First-principles data

According to r2SCAN+U, Mg2FeTeO6 [P1] has an effective electron mass at 7° to the [011] direction of 0.42 m_e, an effective electron mass at 15° to the [11−1] direction of 0.45 m_e and an electron effective mass m* along a direction tilted 22° from the reciprocal axis a* of 0.47 m_e.

According to r2SCAN+rVV10, Cs3RuO3 [Cmcm, No. 63] has a conduction-band effective mass along a of 6.7 m_e, an electron effective mass along the c axis of 15 m_e and a me*[010] of 20 m_e.

At the r2SCAN+rVV10 level, Cs2NiFeS4 [Fddd, No. 70] shows a conduction-band effective mass along a of 0.96 m_e and a me*[010] of 2.9 m_e.

At the r2SCAN+rVV10 level, Rb2MnSiS4 [Fddd, No. 70] shows a me*[010] of 6.8 m_e, a conduction-band effective mass along a of 9.1 m_e and an electron effective mass along the c axis of 16 m_e.

According to r2SCAN+rVV10, RbCmPo2 [R-3m] has an electron eff. mass (ab plane) of 0.53 m_e and an electron effective mass along the c axis of 1.5 m_e.

According to r2SCAN+rVV10, C3H5ClN2O [P2_1/c, No. 14] has a me*[010] of 1.6 m_e, an electron effective mass in a direction tilted 5 degrees from the perpendicular to the ab plane of 2.5 m_e and an effective mass of electrons at an angle of 5° to the crystallographic a axis of 4.6 m_e.

According to DFT (r2SCAN), NbO2F [P2_12_12_1, No. 19] has an electron effective mass along the c axis of 1.5 m_e, a conduction-band effective mass along a of 1.5 m_e and a me*[010] of 1.6 m_e.

According to DFT (r2SCAN), YS2 [C2/m, No. 12] has an effective electron mass at 7° to the [10−1] direction of 0.23 m_e, a me*[010] of 0.84 m_e and an effective electron mass at 18° to the [101] direction of 1.2 m_e.

At the r2SCAN+rVV10 level, Y2Se2S [C2/m, No. 12] shows an effective mass of electrons at an angle of 17° to the crystallographic a axis of 0.52 m_e, a me*[010] of 0.57 m_e and an electron effective mass in a direction tilted 17 degrees from the perpendicular to the ab plane of 2.7 m_e.

According to DFT (r2SCAN), Ba3Er2O5F2 [I4/mmm, No. 139] has an electron eff. mass (ab plane) of 0.52 m_e and an electron effective mass along the c axis of 0.62 m_e.

According to r2SCAN+rVV10, Li2CaPuCl8 [P-1, No. 2] has an electron effective mass in a direction tilted 9 degrees from the perpendicular to the ab plane of 44 m_e.

At the r2SCAN+rVV10 level, ordered Mg0.25Hg0.75Se [I-42m, No. 121] shows an electron eff. mass (ab plane) of 0.048 m_e and an electron effective mass along the c axis of 0.053 m_e.

At the r2SCAN+U+rVV10 level, BiCrO4 [P21/c] shows an effective mass of electrons at an angle of 2° to the crystallographic a axis of 4.3 m_e, a me*[010] of 6.6 m_e and an electron effective mass in a direction tilted 2 degrees from the perpendicular to the ab plane of 13 m_e.

At the DFT (r2SCAN) level, Rb2MgH3F [Immm, No. 71] shows an electron effective mass along the c axis of 0.50 m_e, a conduction-band effective mass along a of 0.60 m_e and a me*[010] of 0.62 m_e.

At the DFT (r2SCAN) level, KVSe2 [R-3m, No. 166] shows an electron eff. mass (ab plane) of 2.0 m_e.

According to r2SCAN+U, Ra2YMoO6 [Immm] has a me*[010] of 0.61 m_e, a conduction-band effective mass along a of 0.69 m_e and an electron effective mass along the c axis of 5.1 m_e.

At the DFT (r2SCAN) level, CaYCuSe2S [Cmcm, No. 63] shows a conduction-band effective mass along a of 0.38 m_e, a me*[010] of 1.0 m_e and an electron effective mass along the c axis of 1.1 m_e.

At the DFT (r2SCAN) level, BaNb2O3(AsO4)2 [R-3m, No. 166] shows an electron eff. mass (ab plane) of 0.59 m_e.

At the r2SCAN+U level, CsRb2MnO4 [I-42m, No. 121] shows an electron eff. mass (ab plane) of 13 m_e and an electron effective mass along the c axis of 16 m_e.

At the r2SCAN+rVV10 level, ordered TlI0.8Br0.2 [Immm, No. 71] shows a conduction-band effective mass along a of 0.35 m_e, a me*[010] of 0.35 m_e and an electron effective mass along the c axis of 0.43 m_e.

At the DFT (r2SCAN) level, Cs4BaF6 [R-3c, No. 167] shows an electron eff. mass (ab plane) of 0.49 m_e and an electron effective mass along the c axis of 0.57 m_e.

At the r2SCAN+rVV10 level, NaHgAlCl6 [C2] shows a conduction-band effective mass along the [101] axis of 0.34 m_e, an effective electron mass at 7° to the [10−1] direction of 1.3 m_e and a me*[010] of 1.4 m_e.

According to r2SCAN+rVV10, Cs2SbH [Pnma, No. 62] has a me*[010] of 0.30 m_e, an electron effective mass along the c axis of 0.36 m_e and a conduction-band effective mass along a of 0.45 m_e.

At the DFT (r2SCAN) level, CdGaON [Pca2_1, No. 29] shows a conduction-band effective mass along a of 0.14 m_e, an electron effective mass along the c axis of 0.16 m_e and a me*[010] of 0.17 m_e.

At the r2SCAN+rVV10 level, BaYMnTe4 [P2_1/m, No. 11] shows a me*[010] of 0.057 m_e, an electron effective mass in a direction tilted 15 degrees from the c axis of 6.5 m_e and an electron effective mass m* along a direction tilted 15° from the reciprocal axis a* of 9.6 m_e.

According to r2SCAN+rVV10, Tl3Sm2HoTe6 [C2/m] has a conduction-band effective mass along a of 0.40 m_e, a me*[010] of 0.42 m_e and a conduction-band effective mass normal to the (001) plane of 4.6 m_e.

According to DFT (r2SCAN), SrZnPoO5 [C2/c] has an electron effective mass m* along a direction tilted 2° from the reciprocal axis a* of 0.34 m_e, a me*[010] of 0.36 m_e and an electron effective mass in a direction tilted 2 degrees from the c axis of 0.47 m_e.

At the r2SCAN+rVV10 level, SrYAgBr6 [P-31c, No. 163] shows an electron eff. mass (ab plane) of 2.3 m_e and an electron effective mass along the c axis of 7.0 m_e.

According to r2SCAN+rVV10, AlTe [R-3m, No. 166] has an electron eff. mass (ab plane) of 0.52 m_e and an electron effective mass along the c axis of 0.30 m_e.

At the DFT (r2SCAN) level, Ba2CaPd3O6 [Fmmm, No. 69] shows a conduction-band effective mass along a of 2.0 m_e, a me*[010] of 2.8 m_e and an electron effective mass along the c axis of 7.4 m_e.

According to r2SCAN+rVV10, C12H14N2O2 [P-1, No. 2] has an electron effective mass in a direction tilted 13 degrees from the c axis of 6.0 m_e, an effective electron mass at 21° to the [01−1] direction of 21 m_e and an electron effective mass m* along a direction tilted 7° from the reciprocal axis a* of 49 m_e.

At the DFT (r2SCAN) level, BaAl2TiO6 [C2/c, No. 15] shows an electron effective mass in a direction tilted 6 degrees from the c axis of 25 m_e and a me*[010] of 35 m_e.